formula	symmetry	case	functional	calculated band gap [eV]	observed
lead dioxide	P4₂/mnm, no. 136	lattice fixed to that of SnO₂	HSE	1.27	unstrained PbO2 (β, P42/mnm): optical gap 1.7 eV
Mg₂NiO₃	Immm, no. 71	-	HSE	5.28	-
Ba2ZnF6	P-3m1	-	HISS	9.44	-
LaPbSbO₆	P312, no. 149	at p = 5 GPa	DD-r2SCANH	4.88	-
AgLaYAl	F4̄3m, no. 216	lattice fixed to that of MgLaYAl	HISS	0.00	-
MgPbSn₄Se₆	P2/m, no. 10	+2.4% shear deformation between [001] and [010]	HSE	0.00	-
Sc₄N₂O₃	C2/m, no. 12	-	PBE0	3.88	-
LaAu₅F₈	I4̄m2, no. 119	lattice fixed to that of LaAg₅F₈	HSE	1.77	-
Ag₃In₂GaO₆	C2/m, no. 12	-	CAM-B3LYP	4.79	-
BaMg2Sb2	P-3m1	-	HSE	1.36	-
VPt	P4/mmm	-	HSE12s+SOC	0.00	-
Cd₃ZnS₄	P4̄3m, no. 215	at p = 3 GPa	AM05	1.35	-
ZrSnPt₃Se₁₀	P3m1, no. 156	-	r2SCAN+D3(BJ)	0.00	-
LiHfPdGa	F4̄3m, no. 216	lattice fixed to that of LiTiPdGa	r2SCAN0	2.14	-
Rh₅Pt	Cmmm, no. 65	-	HSE	0.00	-
InAsO₃	R3m, no. 160	-	RS-DDH	5.31	-
Ba₂SrSeO₆	R3̄, no. 148	lattice fixed to that of Ba₂SrTeO₆	r2SCANh	3.62	-
Ba₂SrIn₂O₆	C2/m, no. 12	-	r2SCANh	2.91	-
MgVO₃	Cmcm, no. 63	(100) in-plane biaxial strain of -0.8%	r²SCAN	1.80	-
NiLi₇	Fm3̄m, no. 225	lattice fixed to that of NiAg₇	HISS	0.00	-
Sr2CdCu	R3m	-	HSE	0.00	-
YAgTiS₄	Imma, no. 74	-	HISS	1.17	-
Te₂As₂S	R3̄m, no. 166	at p = 4 GPa	HSE06+D3(BJ)	0.66	-
Nb₂Mo₃	R3̄m, no. 166	-	HSEsol	0.00	-
Ag₂HgBr₂I₂	P1, no. 1	(010) in-plane biaxial strain of +0.75%	HSE	2.30	-
PbCd₂Se₃	Imm2, no. 44	-	LDA	1.31	-
In3GaSe4	R3m	+3% biaxial strain in the (0001) plane	HISS	0.82	-
Ta₃NbSe₈	R3m, no. 160	-	HSE06+D3(BJ)	0.00	-
GaO	Immm	-	HSE	3.01	-
SrPbTeO₆	P312, no. 149	-	HLE17	2.26	-
Cd₄Hg₂Se₂Te₃S	C2, no. 5	-	HSE	0.90	-
Li₂CaSnTe₂Se₂	Fmm2, no. 42	-	TM	1.07	-